First-principles data

1. NbSe2Cl2 (#12): r²SCAN+D4 minimum energy spacing between the highest and second-highest valence bands near the band edge 0.87 eV, smallest principal effective mass of holes 0.84 m₀, maximum eigenvalue of the hole effective-mass tensor 6.93 m₀, separation ΔE between the top valence band and the next lower band at the hole band edge 1.10 eV, average in-plane me* 0.82 m₀
2. TlGa3O6 (#8): HSE06 formation energy from the elements -1.6 eV per atom